First-principles data

HCOOH* → HCO* + OH* on CO-precovered Mo(321) (9.0 CO/nm²), slab cell with a surface area of 1.11 nm²; RPBE//rev-vdW-DF2 (remark: the layer has a lower arrangement that the search missed; the barrier may be too high, as the path starts above the reactants' lowest state; the layer rearranges into a higher form than its reference, and a lower one may exist; the search may have missed a lower arrangement of the layer); energy of the transition state less that on the clean surface, both relative to the gas: 0.79 eV
CH3CH2I* dissociating to CH2CH2I* + H* on Ru(0001) at 1.9 chd/nm², 1.59 nm² cell, chd: 1,3-cyclohexadiene; optB88-vdW//rev-vdW-DF2 (remark: the same calculation in rev-vdW-DF2 missed its lab check on clean surfaces' barriers; only an estimate, as no saddle converged; a reactant or product has no intact minimum; the clean surface's cell may differ in width; the clean surface's value is doubtful; further bonds break past the saddle); energy of the transition state less that on the clean surface, both relative to the gas: 1.09 eV
reaction Rh(hfac)(CO)2* + O* → Rh(CF3C(O)CC(CF3)O)(CO)2* + OH* on Rh(211) precovered with 5.6 O per nm², 1.78 nm² cell, hfac: hexafluoroacetylacetonate; r2SCAN+rVV10//rev-vdW-DF2 (remark: the same calculation in rev-vdW-DF2 missed its lab check on clean surfaces' barriers; the slab's lower magnetic state isn't used; it binds differently on the clean surface; the clean surface's cell may differ in width); energy of the transition state less that on the clean surface, both relative to the gas: 2.60 eV